Computed values

Pt/Co2/Rh1/Au1 at −2.5% strain by DFT (PBEsol) -> elastic strain energy stored in the magnetic film and capping layer 1.50 J/m2
Sb- and S-doped ZnTe (N_Sb = 10^19.8 cm⁻³, N_S = 10^17.5 cm⁻³, T_growth = 1000 °C, anion share = 0.2) by VASP (PBEsol) -> common logarithm of the number of holes per cubic centimeter 19.80, base-10 logarithm of the compensating charge per cubic centimeter 15.47, log10 concentration at the solubility limit (at./cm³) 19.87, thermodynamic supersaturation -0.0375 eV
Os2IrB2 (I4/mmm) by DFT-LDA -> volume per atom 10.8 Å³ per atom
alpha-Zn2V2O7 by DFT (r2SCAN) -> ρ 3.95 g/cm3, decomposition energy (negative if stable) -20 meV per atom, cohesive energy (E_coh) 5.17 eV/atom
Zr5CuSb3 (P63/mcm) by DFT (r2SCAN) -> ρ 7.86 g/cm3, decomposition energy (negative if stable) -60 meV per atom, cohesive energy (E_coh) 5.22 eV/atom, DOS at EF 0.48 per eV per atom
double perovskite Sr2CaTeO6 by hybrid DFT (HSE06) -> theoretical lowest direct bandgap 5.48 eV
InPS4 (C2/m), (110) face by r2SCAN+rVV10 -> specific surface energy 0.25 J/m2
RhHg2 (P4/mmm) by DFT (PBE) -> magnetic moment 0.00 μ_B/atom
ZnTe grown at 500 °C with anion share 0.4, incorporating 10% CdTe and 10^18.2 arsenic atoms per cm³ by our DFT code (r2SCAN) -> common logarithm of the number of holes per cubic centimeter 18.05, thermodynamic supersaturation -0.397 eV
Cs2GaF5 (P4/mmm) by DFT (r2SCAN) -> ρ 4.15 g/cm3, decomposition energy (negative if stable) -5 meV per atom, cohesive energy (E_coh) 4.13 eV/atom
Si:P (20 nm, 1×10²¹ cm⁻³) on Si:B (1×10¹⁸ cm⁻³) annealed 0.003 s at 1250 °C by VASP (r2SCAN) with the Fermi model -> drive-in distance 14.7 nm, sheet resistance Rs 182 Ω/sq, profile slope at xj 1.19 nm/decade, active doping level at the surface 33.8 10¹⁹ cm⁻³
HfCdB (P-3m1) by DFT (r2SCAN) -> magnetic moment 0.00 μ_B/atom
SnClF3 (I4mm) by r2SCAN+rVV10 -> magnetic moment 0.00 μ_B/atom
Th2Ga3 (Cmcm) by DFT (PBE) -> volume per atom 23.9 Å³ per atom
SrAl6 (P4_2/mnm), point defect H_i by DFT (PBEsol) -> Eb of one added H atom -0.03 eV, partial atomic volume of a single added H atom 1.9 Å³, change in total magnetic moment of the cell on adding one H atom 0.00 μ_B
WS2 containing 10^20.7 Nb atoms/cm³, grown at 1100 °C and anion richness 0.65 (0 = anion-poor, 1 = anion-rich) by VASP (PBEsol) -> common logarithm of the number of holes per cubic centimeter 20.70, acceptor energy level 0.110 eV, thermodynamic supersaturation -0.117 eV